Formula & Symmetry & Theory & Calculated density [g/cm^3] & Decomposition energy (negative if stable) [meV per atom] & Energy of cohesion [eV per atom] & DOS at the Fermi level [per eV per atom] \\
\hline
Mg₆FeRu₃ & R32 & r2SCAN meta-GGA & 5.08 & 54 & 3.43 & 0.57 \\